Simulation summary

With a mean-field microkinetic model on RPBE//rev-vdW-DF2 (worse than guessing on published processes), we obtain for thermal ALD of Cu on Cu(111) from [Cu(iPr-amd)]2, then O2, then H2 (doses: 10 Pa for 2 s then 100 Pa for 10 s then 100 Pa for 10 s, with 5 s purges, iPr-amd: N,N'-diisopropylacetamidinate) (remark: this model missed its lab check; the precursor already loosens a ligand as it lands; the model has no sink for the precursor's carbon, so any that stays limits growth; saturation is unsure, as dense layers rebuild the surface; no growth of Cu, with solid Cu2O favoured; that may be false, as this functional puts deposition too far uphill) a net Cu growth per cycle (100 °C) of 0.00 atoms/nm² and a net Cu growth per cycle (200 °C) of 0.00 atoms/nm².